First-principles data

At the r²SCAN level, AgZn$_{6}$In (Pmm2) shows a bare Drude plasma energy of 7.83 eV, a lowest principal unscreened plasma frequency of 6.99 eV, a lowest volume plasmon energy E$_{p}$ of 11.67 eV, a −ε′/ε″ (633 nm) of 0.97, a solar absorptivity of the opaque material of 18 % and a daylight transmittance of a 10 nm film of 9 %. At the r²SCAN level, Sr$_{2}$Ag$_{4}$In$_{5}$ (Immm) shows a bare Drude plasma energy of 4.81 eV, a lowest principal unscreened plasma frequency of 4.45 eV, a lowest volume plasmon energy E$_{p}$ of 10.59 eV, a −ε′/ε″ (633 nm) of 0.61, a solar absorptivity of the opaque material of 29 % and a daylight transmittance of a 10 nm film of 23 %. At the r²SCAN level, BaSrAg$_{2}$O$_{4}$ (I4/mmm) shows a bare Drude plasma energy of 4.36 eV, a lowest principal unscreened plasma frequency of 0.52 eV, a lowest volume plasmon energy E$_{p}$ of 2.37 eV, an interband threshold energy E$_{ib}$ of 1.78 eV, a spectral width of the transmission window above the plasmon of 0.00 eV and a solar absorptivity of the opaque material of 54 %. According to r²SCAN, Mg$_{2}$Rh$_{3}$Ga (P-3m1) has a bare Drude plasma energy of 6.17 eV, a lowest principal unscreened plasma frequency of 5.78 eV, a lowest volume plasmon energy E$_{p}$ of 17.39 eV, a −ε′/ε″ (633 nm) of 0.20, a solar absorptivity of the opaque material of 38 % and a daylight transmittance of a 10 nm film of 32 %.